{"formula": "SrIn2O4", "sg": "Ama2", "xc": "HSEsol", "calculated bandgap energy [eV]": 2.69, "expt.": "SrIn2O4 (tunnel structure, Pnma): band gap = 3.6 eV"}
{"formula": "monoclinic ordered Cd0.4Hg0.4Zn0.2Se0.6S0.4", "sg": "Cm", "case": "ε_biax = +2% in the (100) plane", "xc": "GW (G0W0 from r2SCAN)", "calculated bandgap energy [eV]": 0.85}
{"formula": "hexagonal Ti3Co3GeSi2", "sg": "P-6", "case": "uniaxial [0001] strain of -1.5%", "xc": "PBEsol", "calculated bandgap energy [eV]": 0.00}
{"formula": "cubic Ba2TiTaO6", "sg": "Fm-3m", "xc": "r2SCAN", "calculated bandgap energy [eV]": 0.00}
{"formula": "LuVNO", "sg": "P4/mmm", "xc": "TPSS", "calculated bandgap energy [eV]": 0.57}
{"formula": "CaTiPb2O6", "sg": "P4mm", "case": "-0.75% biaxial strain in the (001) plane", "xc": "HSE06", "calculated bandgap energy [eV]": 1.66}
{"formula": "ferroelectric orthorhombic HfO2", "case": "under +1.12% shear between [010] and [001]", "xc": "HSE06", "calculated bandgap energy [eV]": 6.08, "expt.": "unstrained HfO2 (amorphous): band gap = 5.7 eV (electron energy loss spectroscopy)"}
{"formula": "tetragonal ordered Sc0.6Al0.4N", "sg": "I-4m2", "xc": "B3PW91", "calculated bandgap energy [eV]": 3.60}
{"formula": "rhombohedral ordered In0.2Ga0.8As0.6Sb0.4", "sg": "R3m", "xc": "r2SCAN", "calculated bandgap energy [eV]": 0.00}
{"formula": "InVO4-V", "case": "ε_biax = +0.8% in the (001) plane", "xc": "HSE06", "calculated bandgap energy [eV]": 3.03}
{"formula": "rhombohedral NbSi3C4", "sg": "R3m", "xc": "LAK", "calculated bandgap energy [eV]": 0.00}
{"formula": "cubic Be5Fe", "sg": "F-43m", "xc": "HSE06", "calculated bandgap energy [eV]": 0.00}
{"formula": "trigonal TlNiAlF6", "sg": "P312", "xc": "evGW@r2SCAN", "remark": "doubtful: the step to a band edge, which was taken from another method's bands, may not hold here", "calculated bandgap energy [eV]": 9.27}
{"formula": "WC-type TaN", "case": "ε_biax = -3.6% in the (10-10) plane", "xc": "HSE03", "remark": "doubtful", "calculated bandgap energy [eV]": 0.27, "expt.": "unstrained TaN (ε, hexagonal, P-62m): band gap = 0 eV (a metal, no gap)"}
{"formula": "Mg2Pb5S5Se2", "sg": "Cm", "case": "-3% uniaxial strain along [010], other dimensions held", "xc": "WC", "calculated bandgap energy [eV]": 0.36}
{"formula": "8H-ZnS", "sg": "P63mc", "case": "-1.2% biaxial strain in the (11-20) plane", "xc": "r2SCAN+D4", "calculated bandgap energy [eV]": 2.68, "expt.": "unstrained ZnS (8H, P63mc): band gap = 3.83 eV"}